r²SCAN+rVV10 run on Cs2Y2PuS6 (space group C2/m) finished: electric field gradient Vzz at Cs = -13.3 ×10²¹ V/m², quadrupole asymmetry parameter for cesium = 0.05, abs(CQ) for Cs = 1.10 MHz, highest pure quadrupole resonance frequency of cesium = 0.236 MHz, electric field gradient Vzz at Y = 2.70 ×10²¹ V/m², quadrupole asymmetry parameter for yttrium = 0.19
r²SCAN+rVV10 run on tetragonal Tl9CmTe6 (space group I4/m) finished: formation energy from the elements = -0.56 eV atom⁻¹
r²SCAN run on hexagonal HfCo6P4 (space group P-6m2) finished: small-sphere absorption in water over the 400–700 nm range = 11 μm²/μm³, small-sphere absorption in water over the 700–1350 nm range = 4.0 μm²/μm³
r²SCAN run on monoclinic Ca5Ga4 (space group C2/m) finished: 4s orbital population per Ga atom (occupied states) = 1.4, barycentre of the filled part of the Ga 4s band referenced to the Fermi energy = -5.87 eV, 4p orbital population per Ga atom (occupied states) = 3.1, barycentre of the filled part of the Ga 4p band referenced to the Fermi energy = -1.45 eV
r²SCAN run on hexagonal Sc2Co3Rh (space group P6_3/mmc) finished: reflection dip wavelength λ_dip = 680 nm, dip reflectivity R_dip = 55 %
r²SCAN run on monoclinic Y6SnSe2S3 (space group C2/m) finished: bulk modulus B = 82 GPa
r²SCAN run on hexagonal SnTaS2 (space group P-6m2) finished: partial DOS of Sn 5s states at EF per eV and Sn atom = 0.10, partial DOS of Sn 5p states at EF per eV and Sn atom = 0.24, partial DOS of Ta 5d states at EF per eV and Ta atom = 0.51, partial DOS of S 3p states at EF per eV and S atom = 0.077
r²SCAN run on orthorhombic PaFeSi2 (space group Pnma) finished: ⟨V_Bader⟩(Pa) = 19.9 Å^3, ⟨V_Bader⟩(Fe) = 12.7 Å^3, ⟨V_Bader⟩(Si) = 15.8 Å^3
r²SCAN run on monoclinic Li3Pa2US6 (space group C2/m) finished: average volume per atom = 20.6 Å³ per atom
r²SCAN run on monoclinic MgIrSn3 (space group C2/m) finished: Fermi-level density of states = 0.32 per eV per atom
r²SCAN run on tetragonal HfRh4Zn2Ga (space group P4/mmm) finished: shortest Rh–Ga distance = 2.60 Å, shortest Rh–Zn distance = 2.60 Å, shortest Hf–Rh distance = 2.69 Å
r²SCAN+U run on triclinic Zn3Mn2Ta6O20 (space group P1) finished: formation energy relative to the convex hull = 52 meV per atom, calculated density = 7.68 g/cc, spin-orbit-corrected formation energy per atom = -2.749 eV atom⁻¹